r2SCAN+rVV10 run on wurtzite AlN with Gd on 33.3% of the cation sites, (0001) film at -2% biaxial strain, one quasi-random Al32Gd16N48 cell, single domain (remark: this method missed its lab check) finished: effective thin-film piezoelectric coefficient d33,f (substrate-clamped, along the surface normal) = 4.89 pm/V
DFT-LDA run on polar o-HfO2 with 6.25% of the cations replaced by In and 1.56% of the O sites left vacant as compensation, (111) film at +2% biaxial strain, one quasi-random Hf30In2O63 cell, single domain, axis 1 the long one and 3 along the polarization as counted from fluorite (remark: not checked against measurements) finished: effective thin-film piezoelectric coefficient d33,f (substrate-clamped, along the surface normal) = -0.14 pm/V
r2SCAN+rVV10 run on polar o-Hf0.5Zr0.5O2 with 3.12% of the cations replaced by Sr and 1.56% of the O sites left vacant as compensation, (111) film at +2% biaxial strain, one quasi-random Zr16Hf15SrO63 cell, single domain, axis 1 the long one and 3 along the polarization as counted from fluorite (remark: not checked against measurements) finished: effective thin-film piezoelectric coefficient d33,f (substrate-clamped, along the surface normal) = -1.07 pm/V
DFT (PBEsol) run on Ce-substituted Pca2₁ Hf0.5Zr0.5O2, 6.25% of cation sites, (111) film at +1% biaxial strain, one quasi-random Hf15Zr15Ce2O64 cell, single domain, axis 1 the long one and 3 along the polarization as counted from fluorite (remark: not checked against measurements) finished: effective thin-film piezoelectric coefficient d33,f (substrate-clamped, along the surface normal) = -2.01 pm/V